Computed values

HISS gives a Ga vacancy with added 3 H near the interface of Al2O3 on As-terminated In0.5Ga0.5As(001) (interface 1 (Al2O3 on the upper As-terminated In0.5Ga0.5As(001) face), 5.4 Å into the In0.5Ga0.5As) (remark: one site in one model; not checked against measurements) an energy released on binding 3 free H atoms, EF = E_CBM of In0.5Ga0.5As of 8.26 eV.